[r²SCAN+SOC] Mo3Ta (space group P4/mmm, #123), V_Mo (q = 0) defect (site 1 of 4), 32-atom cell, Ta-rich (remark: doubtful: it includes the strain energy of another functional's geometry): energy of formation = 3.47 eV
[vdW-DF2] CoKCl3 (space group P6_3/mmc, #194), (10-10)-oriented surface, 11.8 Å film: electronic density of states near the Fermi level (within about 0.2 eV) = 0.832 states/eV per atom, spin polarization near the Fermi level = -99.16 %, maximum local spin moment = 2.479 Bohr magnetons
[PBEsol] K2S2O5 (space group P2_1/m, #11), N_O defect (site 1 of 3), 1 in 20: substitutional energy = 4.30 eV
[HSE12s] Cu2FeGeSe4 (space group Fmm2), Bi substituting for Ge, 1 in 4: total spin magnetic moment of the cell = 0.010 Bohr magnetons, maximum local spin moment = 3.574 Bohr magnetons
[r2SCAN] Ni4PdCoB2 (space group Pm, #6): electronic density of states near the Fermi level (within about 0.4 eV) = 0.711 states/eV per atom, spin polarization near the Fermi level = -33.15 %, maximum local spin moment = 1.780 Bohr magnetons
[HSE06] AuV4SiC2 (space group P-6m2, #187), neutral vanadium antisite on the gold site, 32-atom cell: electronic density of states near the Fermi level (within about 0.4 eV) = 0.473 states/eV per atom
[optB88-vdW] Ca3RhCu (space group Pmmn), (001) surface, 19.4 Å film (remark: doubtful): electronic density of states near the Fermi level (within about 0.2 eV) = 0.485 states/eV per atom
[SG4] RbMgCl3 (rubidium magnesium chloride) (space group Pm-3m, #221), Pb_Mg defect, 1 in 7 (remark: doubtful: it includes the strain energy of another functional's geometry): substitutional energy = 2.56 eV
[r²SCAN+SOC] AlGa2Pt4Sr (space group R-3m, #166), Na_Sr defect, 1 in 4 (remark: doubtful: it includes the strain energy of another functional's geometry): substitutional energy = 1.91 eV
[HSE06] Mo2VB2 (space group P4/mbm, #127), (101)-oriented surface, 6.9 Å film (remark: doubtful: it includes the strain energy of another functional's geometry): E_surf = 3.88 J/m2
[MS-PBEl] NiCo4 (space group C2/m, #12), (100)-oriented surface, 7.1 Å film: electronic density of states near the Fermi level (within about 0.2 eV) = 0.833 states/eV per atom, spin polarization near the Fermi level = -63.36 %, maximum local spin moment = 1.902 Bohr magnetons
[r²SCAN+rVV10] MnTe2 (manganese ditelluride) (space group P-3m1, #164), isolated sheet, 1 layer: electronic density of states near the Fermi level (within about 0.2 eV) = 0.380 states/eV per atom, spin polarization near the Fermi level = 78.26 %, maximum local spin moment = 3.644 Bohr magnetons, orbital moment m_orb of the most strongly magnetic element = 0.063 Bohr magnetons